Compound  Symmetry  Functional  V/N [Å³/atom]
Mg2ZrI6  P21/m  r²SCAN+rVV10  33.6
yttrium oxyiodide (YOI)  P4/nmm  HSE06+D3  22.4